Within r2SCAN, ordered Ge0.5Si0.5S2 (I-4) is found to have a Raman shift Δν̃ of the most intense peak of 304 cm-1, an area percentage of the strongest Raman peak of 61, a scattering efficiency of the strongest Raman-active phonon of 1800 ×10⁻⁹ per cm per sr, a summed Raman efficiency ΣS_i (all peaks) of 2900 ×10⁻⁹ per cm per sr and a ⟨ε_∞⟩ of 5.15.
Within r2SCAN, A-type yttrium sesquioxide is found to have a Raman shift Δν̃ of the most intense peak of 503 cm-1, an area percentage of the strongest Raman peak of 47, a scattering efficiency of the strongest Raman-active phonon of 120 ×10⁻⁹ per cm per sr, a summed Raman efficiency ΣS_i (all peaks) of 250 ×10⁻⁹ per cm per sr and a ⟨ε_∞⟩ of 4.11. Experiment gives Y2O3 (Ia-3) an electronic permittivity of 3.64.
In7Te10 (R32) was studied in r2SCAN+rVV10 and r2SCAN, where its Raman shift Δν̃ of the most intense peak equals 129 cm-1, its area percentage of the strongest Raman peak equals 26, its scattering efficiency of the strongest Raman-active phonon equals 9000 ×10⁻⁹ per cm per sr, its summed Raman efficiency ΣS_i (all peaks) equals 35000 ×10⁻⁹ per cm per sr and its ⟨ε_∞⟩ equals 8.42.
Within r2SCAN, silicon(IV) oxide (C222_1) is found to have a Raman shift Δν̃ of the most intense peak of 215 cm-1, an area percentage of the strongest Raman peak of 36, a scattering efficiency of the strongest Raman-active phonon of 21 ×10⁻⁹ per cm per sr, a summed Raman efficiency ΣS_i (all peaks) of 59 ×10⁻⁹ per cm per sr and a ⟨ε_∞⟩ of 2.15. Measurements on SiO2 (α-quartz, P3121) find an electronic permittivity of 2.4.
silver tetrathioarsenate (Pmn2_1) was studied in r2SCAN, where its Raman shift Δν̃ of the most intense peak equals 349 cm-1, its area percentage of the strongest Raman peak equals 62, its scattering efficiency of the strongest Raman-active phonon equals 30000 ×10⁻⁹ per cm per sr, its summed Raman efficiency ΣS_i (all peaks) equals 48000 ×10⁻⁹ per cm per sr and its ⟨ε_∞⟩ equals 7.45.
Within r2SCAN, EuPt2 (Fd-3m) is found to have a Raman shift Δν̃ of the most intense peak of 112 cm-1.
HgO (P3221) was studied in r2SCAN+rVV10 and r2SCAN, where its Raman shift Δν̃ of the most intense peak equals 385 cm-1, its area percentage of the strongest Raman peak equals 67, its scattering efficiency of the strongest Raman-active phonon equals 4300 ×10⁻⁹ per cm per sr, its summed Raman efficiency ΣS_i (all peaks) equals 6500 ×10⁻⁹ per cm per sr and its ⟨ε_∞⟩ equals 5.71.
LiCaBi (Pnma) was studied in r2SCAN+rVV10 and r2SCAN, where its Raman shift Δν̃ of the most intense peak equals 257 cm-1, its area percentage of the strongest Raman peak equals 38, its scattering efficiency of the strongest Raman-active phonon equals 2500 ×10⁻⁹ per cm per sr, its summed Raman efficiency ΣS_i (all peaks) equals 6400 ×10⁻⁹ per cm per sr and its ⟨ε_∞⟩ equals 10.51.